MnNi₂Pd (#123)
functional: r²SCAN
field gradient Vzz (Mn): 1.00 ×10²¹ V/m²
field gradient's asymmetry (Mn): 0.00
quadrupole coupling size (Mn): 7.95 MHz
highest NQR line (Mn): 2.39 MHz
field gradient Vzz (Ni): -1.09 ×10²¹ V/m²
field gradient's asymmetry (Ni): 0.83

Pb₄HgSe₅ (#139)
functional: r2SCAN+rVV10
states at the Fermi level per eV per atom of its element (Pb 6s): 0.015
states at the Fermi level per eV per atom of its element (Pb 6p): 0.011
states at the Fermi level per eV per atom of its element (Hg 5d): 0.005
states at the Fermi level per eV per atom of its element (Se 4p): 0.040

Sc₂PdGe (#225)
functional: r²SCAN
colour CIELAB (L*): 67
colour CIELAB (a*): 0.00
colour CIELAB (b*): 2
colour CIELAB (C*): 2

Ba₃ZrV₂O₉ (#5)
functional: r2SCAN+U
elastic constant (C46): -21.2 GPa

Y2IrGa3 (Cm)
functional: r²SCAN
mean Bader charge (Y): 1.67 e
mean Bader charge (Ir): -1.89 e
mean Bader charge (Ga): -0.49 e

LiAgTeCl6 (P-31c)
functional: r2SCAN+rVV10 shifted to the HSE06 gap
refractive index at long wavelengths: 2.22
electronic permittivity: 4.94
refractive index at 589 nm: 2.38
birefringence at long wavelengths: 0.003
birefringence at 589 nm: 0.016
Abbe number: 9.2

CeUO₅ (#15)
functional: r²SCAN
electrons per atom (filled shells, Ce 5d): 1.3
band centre from the valence band top (filled shells, Ce 5d): -2.77 eV
electrons per atom (filled shells, Ce 4f): 0.9
band centre from the valence band top (filled shells, Ce 4f): -1.43 eV
electrons per atom (filled shells, U 6d): 1.6
band centre from the valence band top (filled shells, U 6d): -3.20 eV

La₂YbNbO₆ (#14)
functional: r²SCAN
magnetisation: 0.082 T

Cu₃TiTe₂S₂ (#35)
functional: r²SCAN
electrons per atom (filled shells, Cu 3d): 9.7
band centre from the Fermi level (filled shells, Cu 3d): -2.32 eV
electrons per atom (filled shells, Ti 3d): 2.9
band centre from the Fermi level (filled shells, Ti 3d): -2.25 eV
electrons per atom (filled shells, Te 5s): 1.8
band centre from the Fermi level (filled shells, Te 5s): -11.10 eV

Pd₄Cu₃Ga (#139)
functional: r²SCAN
plasma frequency: 5.23 eV
rms Fermi velocity: 7.47 ×10⁵ m/s
resistivity times mean free path: 14.9 ×10⁻¹⁶ Ω m²
lowest plasma frequency: 5.22 eV
highest plasma frequency: 5.24 eV
resistivity times mean free path along best axis: 14.3 ×10⁻¹⁶ Ω m²

Sr₂Rh₃PdSn₄ (#115)
functional: r²SCAN
unscreened plasma energy of free electrons: 4.07 eV
least unscreened plasma energy over polarisations: 2.68 eV
lowest plasmon: 11.62 eV
plasmonic quality −ε1/ε2 at 633 nm: 0.68
sunlight absorbed by an opaque piece: 36 %
daylight through a 10 nm film: 43 %

Y₃Ni₄In₂ (#12)
functional: r²SCAN
states at the Fermi level per eV per atom of its element (Y 4d): 0.67
states at the Fermi level per eV per atom of its element (Ni 3d): 0.54
states at the Fermi level per eV per atom of its element (In 5s): 0.031
states at the Fermi level per eV per atom of its element (In 5p): 0.52